First-principles data

Compound & Space group & Theory & B0 [GPa] \\
\hline
orthorhombic IrWO5 & Amm2 & PET-MAD-S 1.6 (machine-learned potential) & 209 \\